First-principles data

Crystal & System & Theory & Remark & Result \\
\hline
gaseous RuCpEt(CO)2⁺ & doublet, cation of: dicarbonyl(cyclopentadienyl)(ethyl)ruthenium & ωB97X-D3(BJ) & - & shortest center-to-ligand Ru-C distance 1.958 Å; longest center-to-ligand Ru–C distance 2.250 Å; C-Ru-C bond angle (min.) 83 degrees; widest angle at ruthenium between two Ru–C bonds 99 degrees; lowest value of ∠C–Ru–Cp 111 degrees; ∠(C–Ru–Cp)_max 130 degrees \\
gaseous Ru(dmpd)2 & dmpd: 2,4-dimethylpentadienyl & PBE0-D3(BJ) & - & shortest Ru-C bond length (center to ligand) 2.162 Å; d$_{max}$(Ru-C), center to ligand 2.205 Å; IAO atomic charge at the Ru center 0.73 e; QTAIM charge on the central Ru 0.74 e \\
gaseous RuCp(CO)2 & name: dicarbonyl(cyclopentadienyl)ruthenium & ωB97X-D3(BJ) & - & shortest center-to-ligand Ru-C distance 1.880 Å; longest center-to-ligand Ru–C distance 2.279 Å; ∠C–Ru–C 92 degrees; lowest value of ∠C–Ru–Cp 129 degrees; ∠(C–Ru–Cp)_max 130 degrees \\
gaseous Ru(CO)3(NH3) & name: amminetricarbonylruthenium & ωB97X-D3(BJ) & - & shortest center-to-ligand Ru-C distance 1.850 Å; longest center-to-ligand Ru–C distance 1.904 Å; Ru–N interatomic distance 2.206 Å; C-Ru-C bond angle (min.) 89 degrees; widest angle at ruthenium between two Ru–C bonds 141 degrees; narrowest C–Ru–N angle 93 degrees \\
gaseous Ru(EtCp)(dmpd)⁻ & doublet, rearranged, anion of: (2,4-dimethylpentadienyl)(ethylcyclopentadienyl)ruthenium (DER) & ωB97X-D3(BJ) & the ion is at best metastable & Ru-C distance (min.) 2.051 Å \\
gaseous Ru(allyl)I(CO)3⁻ & doublet, rearranged, anion of: (allyl)tricarbonyliodoruthenium & ωB97X-D3(BJ) & - & Ru-C distance (min.) 1.871 Å; Ru–I interatomic distance 2.724 Å \\
gaseous Ru(PhEt)(dmbd) & name: (2,3-dimethylbutadiene)(ethylbenzene)ruthenium & ωB97X-D3(BJ) & - & shortest center-to-ligand Ru-C distance 2.118 Å; longest center-to-ligand Ru–C distance 2.212 Å; PhEt-Ru-dmbd angle 173 degrees \\
gaseous Ru(C2Me2)(CO)3 & name: (2-butyne)tricarbonylruthenium & ωB97X-D3(BJ) & - & shortest center-to-ligand Ru-C distance 1.855 Å; longest center-to-ligand Ru–C distance 1.986 Å; C-Ru-C bond angle (min.) 91 degrees; widest angle at ruthenium between two Ru–C bonds 104 degrees; C-Ru-C2Me2 angle 121 degrees \\
gaseous Ru(allyl)I(CO)3⁺ & doublet, cation of: (allyl)tricarbonyliodoruthenium & ωB97X-D3(BJ) & - & shortest center-to-ligand Ru-C distance 1.965 Å; longest center-to-ligand Ru–C distance 2.273 Å; Ru–I interatomic distance 2.562 Å; C-Ru-C bond angle (min.) 90 degrees; widest angle at ruthenium between two Ru–C bonds 173 degrees; narrowest C–Ru–I angle 86 degrees \\
gaseous Ru(CO)4(PMe3)⁻ & doublet, anion of: tetracarbonyl(trimethylphosphine)ruthenium & ωB97X-D3(BJ) & the ion is at best metastable & shortest center-to-ligand Ru-C distance 1.889 Å; longest center-to-ligand Ru–C distance 2.148 Å; Ru–P interatomic distance 2.277 Å; C-Ru-C bond angle (min.) 86 degrees; widest angle at ruthenium between two Ru–C bonds 177 degrees; narrowest C–Ru–P angle 84 degrees \\
gaseous Ru(chd) & name: (1,3-cyclohexadiene)ruthenium & ωB97X-D3(BJ) & - & shortest center-to-ligand Ru-C distance 2.038 Å; longest center-to-ligand Ru–C distance 2.061 Å \\
gaseous Ru(chd)(CO)3 & chd: 1,3-cyclohexadiene & PBE0-D3(BJ) & - & shortest Ru-C bond length (center to ligand) 1.906 Å; d$_{max}$(Ru-C), center to ligand 2.203 Å; IAO atomic charge at the Ru center 0.64 e; QTAIM charge on the central Ru 0.76 e \\
gaseous Ru(CO)2(N2)⁻ & doublet, anion of: dicarbonyl(dinitrogen)ruthenium & ωB97X-D3(BJ) & - & shortest center-to-ligand Ru-C distance 1.805 Å; longest center-to-ligand Ru–C distance 1.848 Å; centre-to-ligand Ru–N distance 2.002 Å; ∠C–Ru–C 91 degrees; narrowest C–Ru–N angle 104 degrees; maximum bond angle θ(C-Ru-N) 166 degrees \\
gaseous RuCpH⁺ & doublet, cation of: (cyclopentadienyl)hydridoruthenium & ωB97X-D3(BJ) & - & shortest center-to-ligand Ru-C distance 2.094 Å; longest center-to-ligand Ru–C distance 2.291 Å; centre-to-ligand Ru–H distance 1.586 Å; ∠Cp–Ru–H 112 degrees \\
gaseous RuEt(CO)2 & name: dicarbonyl(ethyl)ruthenium & ωB97X-D3(BJ) & - & shortest center-to-ligand Ru-C distance 1.865 Å; longest center-to-ligand Ru–C distance 2.088 Å; C-Ru-C bond angle (min.) 94 degrees; widest angle at ruthenium between two Ru–C bonds 165 degrees \\
gaseous Ru(CO)3(PF3)⁺ & doublet, cation of: tricarbonyl(trifluorophosphine)ruthenium & ωB97X-D3(BJ) & - & shortest center-to-ligand Ru-C distance 1.991 Å; longest center-to-ligand Ru–C distance 2.009 Å; Ru–P interatomic distance 2.294 Å; C-Ru-C bond angle (min.) 90 degrees; widest angle at ruthenium between two Ru–C bonds 179 degrees; narrowest C–Ru–P angle 89 degrees \\